Simulation summary

* a-InGaZnO (In:Ga:Zn = 1:3:6), O atom (of a hydroxyl; neighbours Zn at 1.94 Å (which has 4 O), Zn at 1.99 Å (5 O), Zn at 2.07 Å (5 O); H at 0.991 Å; 0.99 Å from the defect) at interstitial H (charge +1; as a hydroxyl; nearest metals Zn at 2.3 Å, Zn at 2.4 Å, Zn at 2.5 Å, Ga at 2.8 Å and Zn at 2.8 Å), 1 eV broadening, energies calibrated against the measured ZnO peak: LAK with a full core hole on r²SCAN geometries (remark: such values missed their lab check; a learned potential made the glass) photon energy at which the O K-edge absorption cross section first reaches 0.25 Mb 533.99 eV, E_centroid (O K-edge XAS, 528–548 eV) 539.75 eV, photon energy of the 1st of 3 absorption maxima at the oxygen K edge 537.0 eV, E_peak (O K-edge XAS, 2nd of 3 peaks) 539.4 eV, oxygen K-edge NEXAFS peak position (3rd peak out of 3) 541.3 eV
* amorphous gallium-zinc oxide (1:1 Ga:Zn), O atom (neighbours Ga at 1.93 Å (which has 4 O), Zn at 1.94 Å (4 O), Ga at 2.00 Å (3 O), Zn at 2.07 Å (4 O); 1.7 Å from the defect) at an O vacancy (charge 0; the missing O was bonded to 2 Ga and 1 Zn; nearest metals Ga at 1.4 Å, Zn at 1.8 Å, Ga at 2.0 Å, Zn at 3.1 Å and Zn at 3.2 Å), 1 eV broadening, energies calibrated against the measured ZnO peak: r²SCAN with a full core hole (remark: such values missed their lab check; a learned potential made the glass) photon energy at which the O K-edge absorption cross section first reaches 0.25 Mb 532.45 eV, E_centroid (O K-edge XAS, 528–548 eV) 538.99 eV, photon energy of the 1st of 3 absorption maxima at the oxygen K edge 533.7 eV, E_peak (O K-edge XAS, 2nd of 3 peaks) 536.5 eV, oxygen K-edge NEXAFS peak position (3rd peak out of 3) 542.1 eV
* CoSi (P2₁3), anti-site disordering, chemical long-range order 0.90 (1 ordered, 0 random), started with aligned moments, no lattice vibrations, averaged over all directions, both spin channels combined as parallel resistors: r²SCAN + Kubo-Greenwood on PBEsol geometries (remark: not checked against measurements; spin mixing could raise it; unreliable and perhaps mostly an artifact, as the method gives even the perfect crystal a sizable resistivity; the host has few or slow carriers, so it may be off severalfold; this functional tends to overestimate metals' moments) electrical resistivity in the T → 0 limit 372 μΩ-cm
* Se-doped β-Ga₂O₃ (C2/m, 4.17% of Ga sites substituted, 1.6×10²¹ cm⁻³), neutral dopant in a periodic supercell, site coordinated by 4 O, undoped r2SCAN lattice parameters, Cs site symmetry, without SOC: DFT (r2SCAN) (remark: not checked against measurements; another form is close in energy, and other methods may prefer it) calculated average energy of the spin-majority Se p gap state, referenced to the valence-band maximum 1.79 eV, calculated bottom of the majority-spin selenium p level in the gap above the valence band edge 1.75 eV, calculated upper edge of the majority-spin Se p in-gap level relative to the VBM 1.82 eV, occupied fraction of the majority-spin Se p-derived defect level in the energy gap 100 %, Se weight of the majority-spin Se p gap level 46 %
* Si(111), with one H on each top Si atom, etch step (*Si)2SiBr2 → the surface without it + SiBr2(g) (SiBr2 leaving; once the site has reacted with 1 HBr), 1.15 nm² cell: HSE06-D3(BJ)//r²SCAN+rVV10 (remark: its k-points omit Γ, so the gap may be too wide) calculated HOMO–LUMO gap of the thin slab before the step, including surface states 1.91 eV, slab HOMO energy vs. vacuum before the reaction step -5.64 eV, vacuum-aligned LUMO level of the starting slab -3.73 eV, calculated electronic gap of the thin product slab (surface states included, no gas-phase products present) 1.09 eV, E_HOMO − E_vac of the slab (after the step, any gaseous product desorbed) -5.20 eV, lowest unoccupied orbital energy ε_LUMO of the slab relative to E_vac (post-step, any volatile product removed) -4.11 eV
* GaN, Sn substitutional on Ga complexed with a Ca substitutional on Ga, ground-state structure at each charge state q: hybrid DFT (HSE06) (remark: not checked against measurements) ε(+1/0) − E_VBM at ΔV/V = -1.5% (hydrostatic) 0.259 eV, ε(+1/0) − E_VBM at ΔV/V = +1.5% (hydrostatic) 0.270 eV, ε(+1/0) − E_VBM at -2% biaxial (001) strain 0.200 eV, ε(+1/0) − E_VBM at +2% biaxial (001) strain 0.184 eV, (+1/0) charge transition level above the VBM at -1% strain under uniaxial stress along [100], most favorable defect orientation 0.220 eV, (+1/0) charge transition level above the VBM at +1% strain under uniaxial stress along [100], most favorable defect orientation 0.240 eV
* polar o-phase (Pca21) Hf₀.₅Zr₀.₅O₂(001) capacitor with SrO-terminated SrVO₃(001) top and bottom electrodes shorted together, 8 cation planes thick, ordered alloy, cubic perovskite SrVO3 strained to fit the film, abrupt single-domain model, polarization counted from cubic fluorite: RPBE on r²SCAN+rVV10 geometries (remark: not checked against measurements; the electrode is strained by up to 6.8%; sensitive to spin) internal electric field along the film normal (positive along the polarization) 4.3 MV/cm
* amorphous HfOF₂ (a-HfOF₂), reaction Hf* + 4 F* + 3 HCOOH(g) → Hf vacancy + HfF(HCOO)3(g) + 3 HF(g) at a top Hf atom (originally bonded to 6 F), periodic surface cell, 1.39 nm² in area: rev-vdW-DF2//r²SCAN+rVV10 (remark: r2SCAN+rVV10 missed its lab check on which materials etch; one site of one small amorphous model) energy change of the overall reaction per etched atom 2.88 eV
* InP (F-43m), manganese replacing indium at the intrinsic stacking fault on the (111) plane, net charge -1 e: PBEsol on rescaled r²SCAN geometries (VASP) (remark: not checked against measurements; uncertain by about 0.005 eV from the potential step across the fault) dopant segregation energy at the site closest to the fault plane, taken from the side of the polar fault with the lower dopant energy, negative values meaning segregation is favored 0.031 eV, dopant segregation energy at the most favorable site near the fault, taken from the side of the polar fault with the lower dopant energy, negative values meaning segregation is favored 0.008 eV
* non-crystalline HfO₂ layer over a non-crystalline InGaZn₄O₇ underlayer, Hf atom (bonded to 7 O at 2.01 to 2.71 Å; 2.7 Å from the defect's centre; 3.9 Å into the amorphous HfO2 from the interface) at interstitial H (charge +1; 1.8 Å into the amorphous HfO2 from the interface) in a stack: PBEsol ΔSCF on HSE06 geometries (remark: atoms' shifts narrowly missed their lab check; one small model of the interface; the frozen core made Hf's shifts 21% too large in test molecules) Hf 4f core-level shift relative to the same atom in the defect-free structure 0.48 eV, initial-state term of ΔEB(Hf 4f) relative to the same atom in the defect-free model 0.50 eV, final-state relaxation contribution to the Hf 4f BE shift vs. the same atom with no defect -0.02 eV
* amorphous Ga-Zn oxide (Ga:Zn = 5:1), O atom (bonded to 3 Ga; 3.94 Å from the defect) at interstitial H (charge -1; as a hydroxyl; nearest metals Zn at 2.5 Å, Ga at 2.5 Å, Zn at 2.6 Å, Ga at 2.8 Å and Ga at 3.0 Å): DFT (r2SCAN) (remark: not checked against measurements; a learned potential made the glass; metals trap two of the electrons; without the cell's charged background, about 0.2 eV higher per unit of positive charge; with the core hole its sign may differ) initial-state contribution to the O 1s binding energy shift from the average over O atoms in the defect-free film -0.20 eV, initial-state oxygen 1s core-electron binding energy minus that of the same atom without the defect -0.06 eV
* monoclinic HfO₂, Sr substitutional on Hf complexed with a C substitutional on O, ground-state structure at each charge state q: DFT (r2SCAN) (remark: the supercell may bias an open shell's anisotropy; not checked against measurements) linear strain dependence of the formation energy under in-plane biaxial tension on (001), defect charge -1, Fermi level pinned at the valence band edge -404 meV/%, dE^f/dε under [100] uniaxial tension, charge state -1, EF = EV -200 meV/%
* bond scission in adsorbed CH₃C(CH₃)N yielding CH₃C(CH₂)N* + H* on the Ni/Si termination of NiSi(010) (Miller indices for b < a < c): rev-vdW-DF2 (remark: not checked against measurements) reaction energy for separately adsorbed reactants and products -0.14 eV
* third intermediate (INT3) in the aqueous cleavage of the Si-N bond of Si(NH₂)₃-NH₂, a silicon nitride cluster model, by the OH⁻ anion, 6 further explicit waters, etchant at 1 mol/L, associative path; at this point: adduct: B3LYP-D4/C-PCM length of the Si–N bond to the leaving group 2.161 Å, d(Si–O) of the new bond 1.715 Å, angle between the newly formed bond and the leaving-group bond 179 °
* Mo₃Si (Pm-3n), Cr₃Si structure, under uniaxial tensile stress along [111]: RPBE (remark: not checked against measurements) critical engineering strain εc at peak tensile stress 20 %
* monoclinic ZrO₂, La substitutional on Zr complexed with a La substitutional on Zr, charge -1, spin 1/2, about C1 symmetry, nucleus: Zr with 7 O at 2.05 to 2.27 Å, 2.18 Å from the atom with the most spin: hybrid DFT (HSE06) (remark: this charge is never the stable one; the isotropic part is numerically unsure by about 3 MHz; the isotropic part lacks core polarization) smallest-magnitude principal value of the ⁹¹Zr hyperfine tensor 10.1 MHz, intermediate-magnitude principal value of the ⁹¹Zr hyperfine tensor 10.5 MHz, ⁹¹Zr principal hyperfine coupling constant of largest magnitude 11.5 MHz
* alpha-quartz SiO₂ (P3₂21), interstitial H complexed with an Al substitutional on Si, net magnetization 0 μB (q = 0), 1 μB (q = -1): DD-r²SCAN (remark: one charge is never the lowest (negative U); one vibration describes it poorly; from an extrapolated curve; such values missed their lab check) electron–phonon coupling strength (Huang–Rhys factor) in charge state -1, from the geometry of charge state 0 100
* NbN (P-6m2), vacancy-mediated migration of Ga, occupying the N lattice site, associated with a missing N atom: DFT (r2SCAN) net atomic charge of Ga from Bader analysis, lowest-energy state -0.78 e, Ga magnetic moment in the lowest-energy configuration 0 Bohr magnetons, relaxation volume in the lowest-energy state 12.7 Å3, minimum Ga-Nb distance in the ground state 2.35 Å, minimum Ga-N distance in the ground state 2.93 Å
* a-InGaZnO (In:Ga:Zn = 2:1:3), Zn atom (with a share of the trapped electrons; neighbours O at 1.92, 2.02 and 2.05 Å; nearest metal In at 2.55 Å; 6.4 Å from the defect) at an O vacancy holding one H (charge -1; as H on metal; the missing O was bonded to 3 In and 1 Zn; nearest metals In at 2.0 Å, Zn at 2.4 Å, In at 2.4 Å, In at 2.5 Å and Zn at 2.9 Å): DFT (r2SCAN) (remark: such values missed their lab check; a learned potential made the glass; metals trap two of the electrons, and in HSE06 such forms are almost never as stable as charge +1; includes a lasting rearrangement of the glass; the sign means little, as η is near 1) ⁶⁷Zn C_Q 20.2 MHz, electric-field-gradient (EFG) asymmetry η 0.98
* hydroxylated anatase TiO₂(001) slab with 4.7 terminally bound OH per nm² of surface, C atom (in C2H5O; bonded to 2 H, O and C) of the adsorbed product of the step OH* + EtOH → OEt* + H2O, adsorbed at an areal density of 0.78/nm²: r²SCAN ΔSCF on r²SCAN+rVV10 geometries (remark: not checked against measurements; the real surface's full reconstruction is left out; the product may have lower forms) ΔBE C 1s vs. C bonded to 2 H, O and C in EtOH(g) -0.64 eV, initial-state part of the C 1s shift (relative to C bonded to 2 H, O and C in gaseous EtOH) 0.98 eV, final-state (screening) part of the C 1s shift (relative to C bonded to 2 H, O and C in gaseous EtOH) -1.62 eV
* an extra Sb atom in amorphous AlN, charge +1, mean over cells: DFT (r2SCAN) (remark: not checked against measurements; a learned potential made the glass; a lower path may be missing) migration barrier over 10 Å from the lowest-energy site 5.58 eV
* a bilayer of GaSe-type GaInSe2 (Se-Ga-In-Se from the bottom) on SnSe2 in AbC AccA stacking, sites lettered from the bottom, anions in capitals, strained to a common lattice: HSE06 on r²SCAN+rVV10 geometries (remark: not checked against measurements) calculated VBM–CBM gap 1.15 eV
* amorphous indium-gallium oxide (1:2 In:Ga), O atom (neighbours Ga at 1.85 Å (which has 4 O), Ga at 1.87 Å (4 O), Ga at 1.91 Å (4 O); 2.35 Å from the defect) at an O vacancy (charge +2; the missing O was bonded to 4 Ga; nearest metals Ga at 2.1 Å, Ga at 2.1 Å, Ga at 2.1 Å, Ga at 2.2 Å and Ga at 3.3 Å): LAK with a full core hole on r²SCAN geometries (remark: such values missed their lab check; a learned potential made the glass) O K-edge XAS onset shift vs. the same atom in the defect-free structure 0.01 eV, O K-edge absorption centroid shift relative to the same atom without the defect 0.10 eV
* Sn-substituted Pca2₁ Hf₀.₅Zr₀.₅O₂, 6.25% of cation sites, film orientation (111), biaxial strain 0%, one Hf₁₅Zr₁₅Sn₂O₆₄ SQS, switching path: uniform, via Pbcm, oxygen through the cation planes: DFT (r2SCAN) (remark: not checked against measurements) ferroelectric switching barrier 164.9 meV per formula unit, relative energy of the reversed state (initial state = 0, dopants not redistributed) 0.7 meV per formula unit, spontaneous polarisation along c, taken as half the switched charge 70.8 μC/cm2
* Pt(CH3)2(CO)2 adsorbed on Si-terminated PtSi(011) (axes b < a < c) precovered with 5.7 Cl per nm², 1.58 nm² cell: r²SCAN+rVV10//rev-vdW-DF2 (remark: the same calculation in rev-vdW-DF2 missed its lab check on clean surfaces; the surface itself rearranges) energy of adsorption (negative = exothermic) -0.46 eV
* hydroxyl-terminated α-Al₂O₃(0001), 15.3 bridging OH per nm², reaction O-H* + Mn(iPr-amd)2 → O-Mn(iPr-amd)* + HiPr-amd (first ligand exchange; iPr-amd = N,N'-diisopropylacetamidinato), slab model with a 1.37 nm² lateral cell: r²SCAN+rVV10 (remark: crowded by its periodic images) TS distance between the H and N atoms that become bonded 1.22 Å, TS distance between the Mn and O atoms that become bonded 2.18 Å, R(O-H) in the transition-state geometry, bond broken 1.33 Å, R(Mn-N) in the transition-state geometry, shorter of the two bonds broken 2.17 Å, TS bond length of the longer of the two Mn–N bonds that are cleaved 2.82 Å, lower bound on the TS imaginary frequency 737 1/cm
* the aqueous reaction H2O2 + Ga(OH)2(NHGaCl2(H2O))(H2O) → GaCl2(OOH)(H2O) + Ga(OH)2(NH2)(H2O), undissociated molecules at 1 mol/L in pure water, no explicit solvent: LC-ωPBE-D3(BJ)/SMD//B3LYP-D4 (remark: checked against only a few measurements) ΔG_rxn at 25 °C 18.4 kJ/mol
* aqueous conversion of [Ta(C5H8NO4)(OH)4(H2O)] (octahedral, singlet, ligand bound by 1 carboxyl O, protonated at amine N) to [Ta(C5H8NO4)(OH)4] (octahedral, singlet, ligand bound by 2 carboxyl O, protonated at amine N), balanced by liquid water; ligand, in any protonation state: L-glutamate: ωB97M-V/SMD//B3LYP-D4 with no outer waters (remark: not checked against measurements) standard Gibbs energy change (ΔG°, 25 °C) -19.6 kJ/mol
* zinc-blende AlAs (F-43m), Mn on Al's site, in its lowest form at each charge: hybrid DFT (HSE06) (remark: not checked against measurements) lowest principal elastic dipole moment at charge +1 and EF = Ev (positive sign: defect expands the lattice) -0.5 eV, intermediate principal component of the defect elastic dipole in charge state +1, Fermi energy at the valence-band maximum, positive for a defect that expands the host -0.5 eV, highest principal component of the elastic dipole tensor, P_max (charge state +1, Fermi level at the valence band maximum, positive for expansion of the host) 6.4 eV
* NiCl₂* + Si* → NiCl* + SiCl* on Ni(111): rev-vdW-DF2 (remark: the saddle is only one stage's, and another may be higher; DFT didn't follow the whole path) Ni–Cl distance in the transition state, breaking bond 2.19 Å, forming Cl-Si bond distance at the TS 2.48 Å, ν_imag of the transition state (magnitude, slab frozen) 69 1/cm, q_Bader(ads) at the TS -0.02 e, ZPE(TS) − ZPE(reactant state) -0.02 eV
* β-Si₃N₄(10-10) functionalized with NH₂ at 4.5/nm² and NH at 4.5/nm², band of the rock of NH2 bonded to Si (6 modes per cell) at the reacting site before the step N-H* + HfCl4 → N-HfCl3* + HCl, computational cell 1.3 nm² in area: r²SCAN+rVV10 (remark: such values missed their lab check in r2SCAN+rVV10) intensity-weighted average harmonic wavenumber 943 1/cm, ω_harm (D in place of H) 730 1/cm
* decomposition of Ni(CO)₄* to Ni(CO)₃* + CO* on H-covered Al/Ni-terminated NiAl(110) at 10.7 H/nm², slab area 0.94 × 10⁻¹⁴ cm² per cell: harmonic transition-state theory on rev-vdW-DF2 (remark: this method missed its lab check on clean surfaces' barriers; the saddle has no imaginary mode on a rigid slab; the layer rearranges into a higher form than its reference, and a lower one may exist; any barrier to entering the layer is left out; may be too fast, as any rise to the separated fragments isn't counted) log10 of the reactive sticking coefficient at 300 °C, neglecting site blocking by the layer -2.7